Computed values

At the r2SCAN meta-GGA level, RaReN3 in C2/c, monoclinic shows a Re–N nearest-neighbor distance of 1.73 Å and a Ra–N nearest-neighbor distance of 2.78 Å.